4H-SiC (P63mc) with a substitutional Ga concentration of 3.0×10²¹/cm³ (6.25% of C lattice sites), neutral impurity under periodic boundary conditions, hexagonal-layer site surrounded by 4 Si, site-symmetry group 3m, cell held at the undoped r2SCAN lattice, without spin-orbit coupling | TASK on r²SCAN geometries (remark: not checked against measurements; another form is close in energy, and other methods may prefer it; the valence band edge is ill-defined) | theoretical mean energy of the second-lowest minority-spin impurity band in the gap (above the valence band edge): 1.07 eV | theoretical bottom of the second-lowest minority-spin impurity band in the gap (above the valence band edge): 0.57 eV | theoretical top of the second-lowest minority-spin impurity band in the gap (above the valence band edge): 2.70 eV | filling of the second-lowest minority-spin impurity band in the gap: 84 % | share on Ga of the second-lowest minority-spin impurity band in the gap: 33 % | weight of the second-lowest minority-spin in-gap impurity band on the atoms neighboring Ga: 27 %
4H-SiC (P63mc) with a substitutional Bi concentration of 3.0×10²¹/cm³ (6.25% of C lattice sites), neutral impurity under periodic boundary conditions, hexagonal-layer site surrounded by 4 Si, site-symmetry group 3m, cell held at the undoped r2SCAN lattice, without spin-orbit coupling | TASK on r²SCAN geometries (remark: not checked against measurements; another form is close in energy, and other methods may prefer it; the valence band edge is ill-defined) | theoretical mean energy of the second-lowest minority-spin impurity band in the gap (above the valence band edge): 1.39 eV | theoretical bottom of the second-lowest minority-spin impurity band in the gap (above the valence band edge): 0.52 eV | theoretical top of the second-lowest minority-spin impurity band in the gap (above the valence band edge): 2.52 eV | filling of the second-lowest minority-spin impurity band in the gap: 96 % | share on Bi of the second-lowest minority-spin impurity band in the gap: 33 % | weight of the second-lowest minority-spin in-gap impurity band on the atoms neighboring Bi: 23 %
3C-SiC (F-43m) with Ga on 3.12% of the C sites (1.5×10²¹ cm⁻³), periodic array of neutral dopants, at the undoped r2SCAN lattice, no spin-orbit coupling | HSE06 on r²SCAN geometries (remark: not checked against measurements; the valence band edge is ill-defined) | theoretical mean energy of the second-lowest minority-spin impurity band in the gap (above the valence band edge): 1.43 eV | theoretical bottom of the second-lowest minority-spin impurity band in the gap (above the valence band edge): 1.24 eV | theoretical top of the second-lowest minority-spin impurity band in the gap (above the valence band edge): 1.56 eV | filling of the second-lowest minority-spin impurity band in the gap: 50 % | share on Ga of the second-lowest minority-spin impurity band in the gap: 30 % | weight of the second-lowest minority-spin in-gap impurity band on the atoms neighboring Ga: 25 %
4H-SiC (P63mc) with a substitutional Al concentration of 3.0×10²¹/cm³ (6.25% of C lattice sites), neutral impurity under periodic boundary conditions, hexagonal-layer site surrounded by 4 Si, site-symmetry group 3m, cell held at the undoped r2SCAN lattice, without spin-orbit coupling | LAK on r²SCAN geometries (remark: not checked against measurements; another form is close in energy, and other methods may prefer it) | theoretical mean energy of the second-lowest minority-spin impurity band in the gap (above the valence band edge): 1.59 eV | theoretical bottom of the second-lowest minority-spin impurity band in the gap (above the valence band edge): 1.08 eV | theoretical top of the second-lowest minority-spin impurity band in the gap (above the valence band edge): 2.87 eV | filling of the second-lowest minority-spin impurity band in the gap: 85 % | share on Al of the second-lowest minority-spin impurity band in the gap: 23 % | weight of the second-lowest minority-spin in-gap impurity band on the atoms neighboring Al: 34 %
4H-SiC (P63mc) with Sb on 6.25% of the C sites (3.0×10²¹ cm⁻³), periodic array of neutral dopants, site beside 4 Si (hexagonal), at the undoped r2SCAN lattice, site symmetry 3m, no spin-orbit coupling | HSE06 on r²SCAN geometries (remark: not checked against measurements; another form is close in energy, and other methods may prefer it; the valence band edge is ill-defined) | theoretical mean energy of the second-lowest minority-spin impurity band in the gap (above the valence band edge): 1.19 eV | theoretical bottom of the second-lowest minority-spin impurity band in the gap (above the valence band edge): 0.080 eV | theoretical top of the second-lowest minority-spin impurity band in the gap (above the valence band edge): 1.98 eV | filling of the second-lowest minority-spin impurity band in the gap: 100 % | share on Sb of the second-lowest minority-spin impurity band in the gap: 45 % | weight of the second-lowest minority-spin in-gap impurity band on the atoms neighboring Sb: 19 %
4H-SiC (P63mc) with Bi on 2.78% of the C sites (1.3×10²¹ cm⁻³), periodic array of neutral dopants, site beside 4 Si (hexagonal), at the undoped r2SCAN lattice, site symmetry 3m, no spin-orbit coupling | TASK on r²SCAN geometries (remark: not checked against measurements; another form is close in energy, and other methods may prefer it; the valence band edge is ill-defined) | theoretical mean energy of the second-lowest minority-spin impurity band in the gap (above the valence band edge): 0.71 eV | theoretical bottom of the second-lowest minority-spin impurity band in the gap (above the valence band edge): 0.32 eV | theoretical top of the second-lowest minority-spin impurity band in the gap (above the valence band edge): 1.02 eV | filling of the second-lowest minority-spin impurity band in the gap: 100 % | share on Bi of the second-lowest minority-spin impurity band in the gap: 32 % | weight of the second-lowest minority-spin in-gap impurity band on the atoms neighboring Bi: 14 %
P63mc 4H-SiC with 1.56% substitution of C by B (7.6×10²⁰ cm⁻³), ordered array of neutral impurities on quasi-cubic (k) sites, 4 nearest-neighbor Si, pure host's r2SCAN lattice, local symmetry 3m, spin-orbit coupling neglected | HSE06 on r²SCAN geometries (remark: not checked against measurements; another form is close in energy, and other methods may prefer it; its carriers are neither clearly free nor bound; the valence band edge is ill-defined) | theoretical mean energy of the second-lowest minority-spin impurity band in the gap (above the valence band edge): 0.38 eV | theoretical bottom of the second-lowest minority-spin impurity band in the gap (above the valence band edge): 0.36 eV | theoretical top of the second-lowest minority-spin impurity band in the gap (above the valence band edge): 0.480 eV | filling of the second-lowest minority-spin impurity band in the gap: 24 % | share on B of the second-lowest minority-spin impurity band in the gap: 18 % | weight of the second-lowest minority-spin in-gap impurity band on the atoms neighboring B: 18 %